Computed values

WC run on TaMoN (P3m1, trigonal) finished: density of states within about 0.2 eV of the Fermi energy = 0.606 states/eV per atom, mean Fermi speed = 5.623 10⁵ m/s